Formula; Space group; System; Functional; Result; experimental value
BaPd2Cd2; I4/mmm; -; r²SCAN; calculated band gap 0.0 eV; -
(0001)-oriented Cd2OF2 surface; P-3m1; -; HSE06, as a correction to r2SCAN+rVV10; "ionisation energy by HSE06 8.33 eV; electron affinity by HSE06 at the most stable face 5.94 eV"; -
La23GdO32Cl8; P4mm; -; r²SCAN; "density 5.54 g/cm³; energy above competing phases 66 meV/atom; cohesive energy 6.61 eV/atom"; -
trinickel nitride (Ni3N); Cmmm; -; r²SCAN; net magnetic moment 0.0 μB per atom; -
BaSc4Ru2Ge; Cmcm; -; r2SCAN+rVV10; "surface energy of the lowest termination of the easiest face 0.35 J/m²; work function of the lowest termination of the easiest face 2.23 eV"; -
magnesium bismuthate (Bi2MgO6); P-31m; -; r2SCAN+rVV10; bulk modulus 114 GPa; -
Mn3FeCo4Bi2; I4/mmm; -; r²SCAN; volume 16 Å³ per atom; -
ordered In0.875Ga0.125P; F-43m; -; r2SCAN+rVV10; bulk modulus 72 GPa; -
KAlAs2S5; P1; -; r²SCAN; formation energy -0.8 eV per atom; -
Hf2N3H2; P63/mmc; -; r2SCAN+D4; bulk modulus 84 GPa; -
NiTi7O16; P21/m; -; r2SCAN+U; formation energy -2.9 eV per atom; -
Ti19GeS36; P-3m1; face: (1 1 0); r²SCAN; "share of the equilibrium shape on its main form of face 73 %; flatness of the equilibrium shape 8.09; elongation of the equilibrium shape 1; formation energy of a 5 nm particle -1.449 eV per atom; share of the equilibrium shape on {110} 0.0 %"; -
pyrite-type GeN2; Pa-3; -; r²SCAN; "binding energy of a hydrogen-like donor 38.2 meV; orbital radius of a hydrogen-like donor 12.7 Å; static permittivity that screens a point charge 14.8"; -
Mg2NiIr5B2; P4/mbm; (110) surface; r²SCAN; surface energy 2.2 J/m²; -
monoclinic Nb12WO33; -; -; r²SCAN; "density 4.75 g/cm³; energy above competing phases -4 meV/atom; cohesive energy 6.73 eV/atom"; -
Zn2AlSiPSe4; I-4; -; r²SCAN; bulk modulus 53 GPa; -
cubic nickel diphosphide; Pa-3; -; r²SCAN; "shear modulus 120 GPa; Young's modulus 287 GPa"; -
Ca2InGaO5; Ima2; -; HSE06; calculated least direct gap 3.11 eV; -
Ag3ScSb2S6; R-3; Pd on Ag's site; the study of a defect (r2SCAN, along one configuration coordinate); "width of the defect's emission band at half its height, at 300 K 0.27 eV; defect's Huang-Rhys factor 12.1"; -
In6IrO12; R-3; -; r²SCAN; net magnetic moment 0.0 μB per atom; -
cubic yttrium(III) oxide; -; -; r2SCAN0; "calculated least direct gap 6.76 eV; calculated band gap with spin-orbit coupling 6.72 eV; density 5.08 g/cm³"; band gap = 5.5 eV, band gap = 5.6 eV (cubic), density = 5.01 g/cm³ (cubic, Mn2O3 type, X-ray cell dimensions)
Cs2PbZnO4; Pc; -; r²SCAN; net magnetic moment 0.0 μB per atom; -
ZnGaAlGeN4; I-4; -; HSE06; net magnetic moment 0.0 μB per atom; -
Hf3Sn7O20; Cmmm; -; r²SCAN; volume 12 Å³ per atom; -